compound  case  theory  remark  C_Q(⁶⁷Zn) [MHz]
amorphous InGaZnO4 of low density (4.75 g/cm³)  Zn atom (bonded to 4 O; 3.88 Å from the defect) at interstitial H (charge +1; as a hydroxyl; nearest metals In at 2.6 Å, In at 2.6 Å, In at 3.0 Å, Ga at 3.0 Å and Zn at 3.3 Å)  LAK on r2SCAN geometries  such values missed their lab check; a learned potential made the glass  -27.1
Ga-Zn-O in the amorphous phase (Ga:Zn at. ratio 1:5)  Zn atom (bonded to 4 O at 1.94 to 2.08 Å), melt-quench model no. 1, without defects  HSE06 on r2SCAN geometries  such values missed their lab check; a learned potential made the glass  13.0